Computed values

α-cristobalite SiO2(101) surface with 4.9 single silanol groups per nm², band of the O-H stretch of weakly hydrogen-bonded OH bonded to Si (one mode per cell) at the reacting site before the step O-Hf(C5H5)(OH)2* + H2O → O-Hf(OH)3* + CpH (earlier: HfCp(NMe2)3 binds at O-H and loses NMe2 as HNMe2, then H2O replaces the grafted group's NMe2 with OH, releasing HNMe2 (twice)), in-plane cell area of 1.6 nm² by r²SCAN+rVV10 -> average interatomic distance in the bonds that stretch 0.970 Å, Cartesian IFC between the bonded atoms in the bond direction 46.2 eV/Å², hydrogen-bonding distance r(H···O) 2.24 Å